Simulation summary

DFT-LDA predicts that the point defect Ge_P in ordered AlP0.25As0.75 (No. 115) (substitution level 1/4) (remark: doubtful) has a net spin magnetic moment per cell of 0.224 μB and a largest atomic spin magnetic moment of 0.092 μB.
HISS gives N substituting for O (site 3 of 3) in BaRu2O8 (P-1) (1 in 24) a net spin magnetic moment per cell of 5 μB and a largest atomic spin magnetic moment of 0.481 μB.
r2SCAN meta-GGA gives the neutral point defect Ta_i in TlTaF6 (thallium tantalum fluoride) (No. 166) (24-atom supercell) a net spin magnetic moment per cell of 1 μB and a largest atomic spin magnetic moment of 0.370 μB.
r2SCAN meta-GGA gives the neutral point defect V_Se in Ba3SSe2 (No. 164) (24-atom supercell) (remark: doubtful: the moment doesn't fit the electron count, so bands are partly filled on this k-mesh) a net spin magnetic moment per cell of 1.087 μB and a largest atomic spin magnetic moment of 0.014 μB.
DFT (PBEsol) predicts that a neutral Co-on-Se antisite in CoPSe (P213) (48-atom cell) has a net spin magnetic moment per cell of 1 μB and a largest atomic spin magnetic moment of 1.008 μB.
DFT (PBEsol) gives a neutral Al vacancy (site 1 of 3) in Ga5Al3P8 (Pm) (32-atom cell) (remark: doubtful) a net spin magnetic moment per cell of 0.459 μB and a largest atomic spin magnetic moment of 0.146 μB.
HSE06 hybrid DFT predicts that a neutral Fe vacancy in FeZrF6 (Fm-3m) (32-atom cell) has a net spin magnetic moment per cell of 14 μB and a largest atomic spin magnetic moment of 4.217 μB.
mBEEF predicts that the point defect Pb_La (site 2 of 2) in NaLa2NbO6 (sodium lanthanum niobium oxide) (No. 146) (substitution level 1/6) has a net spin magnetic moment per cell of 1 μB and a largest atomic spin magnetic moment of 0.235 μB.
BEEF-vdW gives the point defect Na_Nb in Sr2AlNbO6 (strontium aluminum niobium oxide) (No. 225) (substitution level 1/4) (remark: doubtful: the moment doesn't fit the electron count, so bands are partly filled on this k-mesh) a net spin magnetic moment per cell of 3.335 μB and a largest atomic spin magnetic moment of 0.300 μB.
DFT (PBEsol) gives the neutral point defect V_Ga (site 1 of 5) in InGa5AlAs7 (indium gallium aluminum arsenide) (No. 160) (42-atom supercell) (remark: doubtful: the moment doesn't fit the electron count, so bands are partly filled on this k-mesh) a net spin magnetic moment per cell of 0.712 μB and a largest atomic spin magnetic moment of 0.092 μB.
r²SCAN+D3(BJ) gives Sn substituting for Ga in CsGaH4 (Pnma) (12.5% Sn) a net spin magnetic moment per cell of 1 μB and a largest atomic spin magnetic moment of 0.179 μB.
DFT (PBEsol) predicts that Rh substituting for Pt in PtS (P42/mmc) (1 in 16) (remark: doubtful: the moment doesn't fit the electron count, so bands are partly filled on this k-mesh) has a net spin magnetic moment per cell of 0.729 μB and a largest atomic spin magnetic moment of 0.334 μB.
HISS predicts that the neutral point defect V_I in Bi2PrO4I (No. 123) (32-atom supercell) has a net spin magnetic moment per cell of 8.01 μB and a largest atomic spin magnetic moment of 1.925 μB.
r²SCAN+rVV10 gives a neutral O interstitial in TlCoCl3 (P63/mmc) (30-atom cell) a net spin magnetic moment per cell of 18 μB and a largest atomic spin magnetic moment of 2.626 μB.
vdW-DF2 gives the point defect In_Sn in SnCs2Cl3Br (No. 107) (substitution level 1/5) (remark: doubtful) a net spin magnetic moment per cell of 0.000 μB and a largest atomic spin magnetic moment of 0.000 μB.
PBE0 gives a neutral In vacancy (site 3 of 6) in In6N4PAs (P3m1) (36-atom cell) (remark: doubtful: the moment doesn't fit the electron count, so bands are partly filled on this k-mesh) a net spin magnetic moment per cell of 1.5 μB and a largest atomic spin magnetic moment of 0.178 μB.
r2SCAN meta-GGA predicts that the neutral point defect V_Ge (site 3 of 3) in SrGe2O5 (No. 2) (48-atom supercell) has a net spin magnetic moment per cell of 2 μB and a largest atomic spin magnetic moment of 0.696 μB.
DFT (PBEsol) predicts that the neutral point defect Va_F in VZrO4F (No. 12) (28-atom supercell) has a net spin magnetic moment per cell of 0.985 μB and a largest atomic spin magnetic moment of 0.230 μB.
r2SCAN meta-GGA gives the point defect Sb_S (next to 2 Ac, 1 La and 3 Rb) in Rb2AcLaS4 (rubidium actinium lanthanum sulfide) (No. 10) (substitution level 1/16) a net spin magnetic moment per cell of 1 μB.
PBEsol+SOC gives a neutral Al vacancy (site 2 of 2) in ZnAl4O7 (C2/c) (48-atom cell) a net spin magnetic moment per cell of 2.998 μB, a largest atomic spin magnetic moment of 0.605 μB and a max. abs. orbital moment on a single atom of 0.006 μB.
rev-vdW-DF2 predicts that the point defect As_Te (next to 4 Cd) in Cd3PbSe2Te2 (No. 8) (substitution level 1/8) (remark: doubtful) has a net spin magnetic moment per cell of 0.333 μB and a largest atomic spin magnetic moment of 0.025 μB.
DFT (PBEsol) predicts that the neutral point defect V_Cl in PdK2F3Cl (No. 38) (28-atom supercell) has a net spin magnetic moment per cell of 1 μB and a largest atomic spin magnetic moment of 0.585 μB.
MGGAC gives the neutral point defect V_Zn in Mg4Zn3O7 (magnesium zinc oxide) (No. 146) (28-atom supercell) a net spin magnetic moment per cell of 1.999 μB and a largest atomic spin magnetic moment of 0.235 μB.
r2SCAN meta-GGA gives the point defect Ir_Co in AgCoF4 (silver cobalt fluoride) (No. 65) (substitution level 1/4) (remark: not the ground state) a net spin magnetic moment per cell of 12 μB and a largest atomic spin magnetic moment of 3.053 μB.
AM05 gives a neutral Fr vacancy in FrRb2Ag3Sb2 (R-3m) (32-atom cell) (remark: doubtful) a net spin magnetic moment per cell of 0.001 μB and a largest atomic spin magnetic moment of 0.000 μB.
r²SCAN+D3(BJ) gives the neutral point defect V_Zn (6-fold site) in ordered Mg0.5Zn1.5SnO4 (No. 44) (28-atom supercell) (remark: doubtful) a net spin magnetic moment per cell of 2 μB.
r²SCAN+rVV10 gives the point defect Cu_Zn (site 1 of 2) in ordered Hg0.25Zn0.75S (No. 31) (substitution level 1/12) a net spin magnetic moment per cell of 0.938 μB and a largest atomic spin magnetic moment of 0.355 μB.
r²SCAN+rVV10 predicts that the point defect Fe_Pt in Rb2PtTe2 (rubidium platinum telluride) (No. 12) (substitution level 1/7) (remark: doubtful: the moment doesn't fit the electron count, so bands are partly filled on this k-mesh) has a net spin magnetic moment per cell of 3 μB and a largest atomic spin magnetic moment of 2.894 μB.
LDA+U predicts that the point defect S_O (2-fold site) in Sc2V2O7 (scandium vanadium oxide) (No. 12) (14.3% S-doped) has a net spin magnetic moment per cell of 2 μB and a largest atomic spin magnetic moment of 1.061 μB.
HSE06 hybrid DFT predicts that the neutral point defect O_i in Pt4Ni intermetallic (No. 87) (30-atom supercell) has a net spin magnetic moment per cell of 18.01 μB and a largest atomic spin magnetic moment of 1.447 μB.
r²SCAN+D3(BJ) predicts that the point defect Ti_Bi in Bi2S3O12 (No. 15) (substitution level 1/4) has a net spin magnetic moment per cell of 1 μB.
r2SCAN meta-GGA gives the point defect Mn_Fe in rhombohedral FeBiO3 (substitution level 1/6) a net spin magnetic moment per cell of 1 μB and a largest atomic spin magnetic moment of 3.971 μB.